DFT results

trigonal Al6As5Sb (space group P3m1, trigonal) / PET-OMat-S+D3(BJ) (machine-learned potential) / heat of formation -0.33 eV/atom
trigonal SnZrHfTe6 (space group P312, trigonal) / rVV10 / heat of formation -0.53 eV/atom
monoclinic Au8Pt2NbTa (space group C2/m, monoclinic) / SG4 / heat of formation -0.10 eV/atom
monoclinic CaSr3Sb8 (space group Cm, monoclinic) / vdW-DF-cx / heat of formation -0.76 eV/atom
trigonal SrLi2S2 (space group P-3m1, trigonal) / mBEEF / heat of formation -1.87 eV/atom
tetragonal In6ZrSc (space group P4/mmm, tetragonal) / optB88-vdW (remark: doubtful: it includes the strain energy of another functional's geometry) / heat of formation -0.22 eV/atom
orthorhombic AgNiC4N4 (space group Cmcm, orthorhombic) / LDA (remark: doubtful: it includes the strain energy of another functional's geometry) / heat of formation 0.54 eV/atom
monoclinic Pb3MgS4 (space group C2/m, monoclinic) / r2SCAN+rVV10+SOC / heat of formation -0.86 eV/atom